Computed values

RhSb (P63/mmc) by r2SCAN meta-GGA -> interband ε2 (0.5 eV) 19, interband ε2 (0.75 eV) 22, interband ε2 (1 eV) 24, interband ε2 (1.25 eV) 21, interband ε2 (1.5 eV) 16, interband ε2 (2 eV) 13
Cs2Pa2USe6 (C2/m) by r²SCAN+rVV10 -> electrons per atom (filled shells, U 5f) 3.1, band centre from the Fermi level (filled shells, U 5f) -0.79 eV, electrons per atom (filled shells, Se 4p) 4.6, band centre from the Fermi level (filled shells, Se 4p) -3.65 eV
HgZnP2O7 (C2, monoclinic) by r²SCAN shifted to the HSE06 gap -> refractive index at long wavelengths 1.77, electronic permittivity 3.15, refractive index at 589 nm 1.80, birefringence at long wavelengths 0.067, birefringence at 589 nm 0.073, Abbe number 49
ZrGeTeSe3 (Cmc2_1, orthorhombic) by r²SCAN+rVV10 -> mean Bader charge (Zr) 1.84 e, mean Bader charge (Ge) 0.58 e, mean Bader charge (Te) -0.16 e, mean Bader charge (Se) -0.75 e
VOSe (P3m1, trigonal) by r²SCAN+rVV10 -> wavelength (dip in reflectance) 650 nm, reflectance (dip in reflectance) 32 %
C12H16Cl2CuN4O8 (P-1, triclinic) by r²SCAN+rVV10 -> formation energy -0.15 eV/atom
Ru2Si (Pnma, orthorhombic) by r2SCAN meta-GGA -> mean Bader charge (Ru) -0.37 e, mean Bader charge (Si) 0.75 e
ZrAuIn (P63/mmc) by HSE06 hybrid DFT -> computed band gap 0.00 eV
CaRhAs (I41md) by r2SCAN meta-GGA -> interband ε2 (0.5 eV) 48, interband ε2 (0.75 eV) 22, interband ε2 (1 eV) 27, interband ε2 (1.25 eV) 27, interband ε2 (1.5 eV) 20, interband ε2 (2 eV) 14
KLi6BiO6 (R-3m, rhombohedral) by r²SCAN with spin–orbit coupling -> valence spin splitting 0.00 meV, valence spin splitting coefficient α 0.00 eV Å, conduction spin splitting 0.00 meV, conduction spin splitting coefficient α 0.00 eV Å
RuMo2Se4 (P-1) by HSE06 hybrid DFT -> computed band gap 1.07 eV; vs measured: RuMo2Se4 (Chevrel phase, R-3): band gap 1.3 eV
Ba2Ru3O9(OH) (P2_12_12_1, orthorhombic) by r2SCAN meta-GGA -> electrons per atom (filled shells, H 1s) 0.3, band centre from the valence band top (filled shells, H 1s) -6.75 eV
HfTiMoCo (P4mm, tetragonal) by r2SCAN meta-GGA -> nearest neighbours (Ti–Co) 2.69 Å, nearest neighbours (Ti–Mo) 2.70 Å, nearest neighbours (Hf–Co) 2.74 Å
CuHgCoF6 (C2/c, monoclinic) by r²SCAN+U -> largest spin moment within a sphere 2.64 μB
Y3Ir7B2 (R-3m, rhombohedral) by r2SCAN meta-GGA -> nearest neighbours (Ir–B) 2.17 Å, nearest neighbours (Ir–Ir) 2.69 Å, nearest neighbours (Y–B) 3.11 Å, nearest neighbours (Y–Ir) 3.11 Å
Ba4Ga2Te2S5 (P4/mbm, tetragonal) by r²SCAN+rVV10 -> electron mass (in the ab plane) 1.2 m_e, electron mass (along c) 0.68 m_e
C9H13CuN4S4 (P-1) by r²SCAN+rVV10 -> nearest neighbours (C–H) 1.08 Å, nearest neighbours (C–N) 1.29 Å, nearest neighbours (C–S) 1.73 Å, nearest neighbours (Cu–N) 1.89 Å
CsCaTiF6 (C2/m, monoclinic) by r²SCAN+U -> hole mass (at 2° from c) 13 m_e
Sc2PtGa3 (Pmm2, orthorhombic) by r2SCAN meta-GGA -> resistivity times mean free path along worst axis 34.3 ×10⁻¹⁶ Ω m²
YSc3P3 (P2_13, cubic) by r2SCAN meta-GGA -> nearest neighbours (Sc–P) 2.60 Å, nearest neighbours (Y–P) 2.72 Å
cementite-type Pd3P by r2SCAN meta-GGA -> reflectance (450 nm) 45 %, reflectance (550 nm) 52 %, reflectance (633 nm) 57 %, reflectance (650 nm) 57 %
C13H20ClGaN2O2 (P-1, triclinic) by r²SCAN with spin–orbit coupling -> valence spin splitting 0.00 meV, valence spin splitting coefficient α 0.00 eV Å, conduction spin splitting 0.00 meV, conduction spin splitting coefficient α 0.00 eV Å
Ca2Pd3Sb2 (C2/m, monoclinic) by r2SCAN meta-GGA -> nearest neighbours (Pd–Sb) 2.70 Å, nearest neighbours (Pd–Pd) 2.80 Å, nearest neighbours (Ca–Pd) 3.06 Å
Rb4NaPa3Se8 (R-3m) by r²SCAN+rVV10 -> nearest neighbours (Pa–Se) 2.89 Å, nearest neighbours (Na–Se) 3.02 Å, nearest neighbours (Rb–Se) 3.36 Å